Simulation summary

With revTPSS, we obtain for CoSi2 (C2/m) (remark: doubtful: it includes the strain energy of another functional's geometry) an energy relative to the I4/mcm structure of 39.58 meV/atom.